Computed values

compound & space group & theory & remark & theoretical E_gap [eV] & experiment \\
\hline
Ca2Mg12Pt7 & P-6, No. 174 & r²SCAN & - & 0.00 & - \\
niobium ditelluride & P-6m2, No. 187 & rev-vdW-DF2 & - & 0.00 & NbTe2 (phase not stated): band gap 0 eV (metallic, no gap) \\
MgZnSn2As4 & I-4 & an optimally tuned hybrid with spin-orbit coupling & - & 0.91 & - \\
La3YO6 & R-3, No. 148 & HSE06 & - & 5.41 & - \\
MgAl(HPO4)(PO4)·2H2O & P21, No. 4 & HSE06 & - & 7.29 & - \\
silicon dioxide & I-42d, No. 122 & DD-RSH-CAM & - & 11.26 & SiO2 (phase not stated): band gap 8.6 eV (bulk) \\
NiSnS & P213, No. 198 & HSE06 & - & 0.13 & - \\
NiCN2 & R-3m & HSE06 & - & 3.01 & - \\
BaHgPb & C2/m & r²SCAN+rVV10 & - & 0.00 & - \\
Ge5Te6 & P-31c & HSE06 & - & 0.23 & - \\
Pr2MgIr2 & Immm, No. 71 & r²SCAN & 4f levels left out & 0.00 & - \\
AgCd2AlTe4 & I-42m, No. 121 & an optimally tuned hybrid with spin-orbit coupling & - & 2.01 & - \\